crystal & space group & case & theory & remark & result \\
\hline
IGZO & P2/m & Hf–vacancy complex (Hf(In)–Va(Ga)), Ga and Zn ordered in rows, charge -1, spin 1/2, on the In site with 6 O at a mean 2.19 Å, about C1 symmetry, nucleus: Hf with 7 O at 1.97 to 2.41 Å, part of the defect, 4.5 Å from the atom with the most spin & r²SCAN on HSE06 geometries & - & net spin on the atom (in its Voronoi cell) 0.000 electrons \\
α-cristobalite SiO2 (101) with silanol number αOH = 4.9 nm⁻² (single silanols) & - & surface O atom (bonded to Si, and to Hf of the adsorbate; 0.3 Å below the adsorbate-free surface's top heavy atom) beside the adsorbed product of the step O-Hf(OMe)3* + H2S → O-Hf(OMe)2(SH)* + MeOH (earlier: Hf(OMe)4 monomer binds at O-H and loses OMe as MeOH), θ = 0.61 nm⁻² & r²SCAN ΔSCF on r²SCAN+rVV10 geometries & its lab check passed, but had no case like this; the product may have lower forms & core-level O 1s binding energy (from the vacuum level of the adsorbate-free surface, calibrated to one measured line) 536.82 eV; core-level O 1s binding-energy shift (relative to the substrate's own line) -1.16 eV; initial-state part of the O 1s shift (relative to the substrate's own line) -0.56 eV; final-state (screening) part of the O 1s shift (relative to the substrate's own line) -0.60 eV \\